{"formula": "AuSb", "sg": "#225", "xc": "DFT (r2SCAN)", "DOS within ~0.2 eV of EF [states/eV per atom]": 0.470, "⟨vF⟩ [10⁵ m/s]": 13.17, "direction-averaged Drude plasma frequency [eV]": 9.961, "bulk resistivity × MFP, directional mean [10⁻¹⁶ Ω m²]": 6.991}
{"formula": "ZrV3C2N2", "sg": "Pmmm", "xc": "DFT-PBEsol", "DOS within ~0.2 eV of EF [states/eV per atom]": 0.577, "Voigt–Reuss–Hill shear modulus [GPa]": 186.1, "Young's modulus E in the Hill approximation [GPa]": 463.0, "Hill-averaged Poisson ratio": 0.244, "isotropic aggregate VP [km s⁻¹]": 9.226, "transverse acoustic velocity vT in polycrystalline form [km s⁻¹]": 5.370}
{"formula": "GaTi2Hf", "sg": "#47", "xc": "rev-vdW-DF2", "DOS within ~0.2 eV of EF [states/eV per atom]": 1.238, "⟨vF⟩ [10⁵ m/s]": 2.546}
{"formula": "AuW", "sg": "#67", "case": "on the lattice of NbAu", "xc": "r²SCAN+SOC", "DOS within ~0.2 eV of EF [states/eV per atom]": 0.643, "⟨vF⟩ [10⁵ m/s]": 5.062}